We ran r2SCAN+rVV10 on Si5Ge2Sn3 (Imm2) and found that its theoretical energy of the lowest unoccupied state relative to the highest occupied state is 0.079 eV.
When Ca5MgZn2 (Fmmm) is calculated with SG4, the density of states N(E) averaged over approximately EF ± 0.4 eV is 0.964 states/eV per atom.
We ran DFT (PBEsol) on BaAg2VS4 (I222) and found that its ΔEf is -0.89 eV atom⁻¹.
When Nb substituting for W in MoWO6 (P4mm) (1 in 4) is calculated with AM05 (remark: doubtful: it includes the strain energy of another functional's geometry), the substitution energy E_sub is -0.08 eV.
We ran TPSS on an ultrathin sheet of ScSCl (Pmmn) (1 monolayer) and found that its EA is 4.52 eV.
When silicon substituting for phosphorus (SiP) (site 1 of 2) in sodium yttrium pyrophosphate (P21) (site fraction 1/8) is calculated with vdW-DF-cx, the theoretical largest energy gap near the Fermi level is 5.136 eV and the theoretical energy of the lowest unoccupied state relative to the highest occupied state is 0.206 eV.
We ran DFT (PBEsol) on the (100) surface of ZrNi2Si2 (I4/mmm) (9.3 Å film) and found that its surface energy is 2.51 J/m2.
When a neutral selenium vacancy (VSe) (site 4 of 5) in Zr2TaSe5Te (P1) (36-atom supercell, referenced to the pure elements) is calculated with r2SCAN+rVV10 (remark: doubtful: it includes the strain energy of another functional's geometry), the E_f is 3.10 eV.
When the (100) surface of potassium tin tribromide (Cmcm) (8.6 Å thick film) is calculated with DFT (PBEsol), the average nearest-neighbor distance is 2.838 angstrom, the geometric slab thickness excluding atomic radii is 6.784 angstrom and the shortest interatomic distance is 2.687 angstrom.
When potassium germyl (Pm) is calculated with hybrid DFT (HSE06), the unit cell dimension a is 7.392 angstrom, the b-axis lattice constant is 4.750 angstrom and the c is 5.387 angstrom.
When phosphorus substituting for sulfur (PS) (next to 2 Pd and 1 Pt) in PtPdS4 (C2/m) (site fraction 1/24) is calculated with HSE06+D3(BJ), the theoretical largest energy gap near the Fermi level is 0.758 eV and the theoretical energy of the lowest unoccupied state relative to the highest occupied state is 0.000 eV.
We ran TASK on an ultrathin sheet of GeAs2Te4 (R-3m) (1 monolayer) and found that its VBM depth below vacuum is 4.56 eV.
When Br substituting for O (6-fold site) in tetragonal SrTiO3 (I4/mcm) (1 in 24) is calculated with DFT (r2SCAN) (remark: doubtful), the total spin moment ms of the cell is 0.261 Bohr magnetons and the highest spin magnetic moment among all atomic sites is 0.035 Bohr magnetons.
We ran DFT (PBEsol) on the (010) surface of Sc2AlNbO7 (Cm) (8.9 Å thick film) and found that its theoretical smallest valence-to-conduction band gap at the same k-point is 3.748 eV.
When tin substituting for phosphorus (SnP) in Na3InP2O8 (C2/m) (site fraction 1/8) is calculated with DFT (PBEsol), the total spin moment ms of the cell is 1 Bohr magnetons and the highest spin magnetic moment among all atomic sites is 0.531 Bohr magnetons.
We ran SOGGA on Sc3Bi2Te (C2/c) (remark: doubtful: it includes the strain energy of another functional's geometry) and found that its ΔEf is -0.87 eV atom⁻¹.
We ran r2SCAN+rVV10 on the (100) surface of Y2Ge5 (Pmmn) (3.9 Å film) and found that its theoretical band gap Eg is 0.00 eV.
We ran DFT (PBEsol) on Co3Al4 (C2/m) and found that its atomic volume is 12.6 Å³ per atom.
When platinum substituting for nickel (PtNi) (site 1 of 3) in MnFe3Ni3 (R3m) (x_Pt = 16.7%) is calculated with DFT (PBEsol) (remark: doubtful), the density of states N(E) averaged over approximately EF ± 0.4 eV is 1.383 states/eV per atom, the spin polarisation near the Fermi level is -23.22 %, the total spin moment ms of the cell is 12.24 Bohr magnetons and the highest spin magnetic moment among all atomic sites is 2.498 Bohr magnetons.
We ran DFT (r2SCAN) on germanium substituting for gallium (GeGa) in LaIr2Ga2 (I4/mmm) (site fraction 1/10) and found that its substitution energy E_sub is -0.26 eV.
When Li8Rh4Al3Ga (P-43m) is calculated with LAK, the atomic volume is 13.6 Å³ per atom.
We ran DFT-LDA on a neutral Mo vacancy in Y3MoC3 (Cmcm) (28-atom cell) and found that its density of states N(E) averaged over approximately EF ± 0.4 eV is 0.396 states/eV per atom.
When a neutral magnesium vacancy (VMg) (next to 2 Ag, 5 La, 4 Mg and 1 Rh) in Mg4La2RhAg (Amm2) (simulation box of 32 atoms) is calculated with HISS, the density of states N(E) averaged over approximately EF ± 0.4 eV is 0.523 states/eV per atom.
We ran DFT-LDA on the (110) surface of Sc3BC3 (P4/mmm) (4.7 Å thick film) and found that its density of states N(E) averaged over approximately EF ± 0.2 eV is 0.135 states/eV per atom.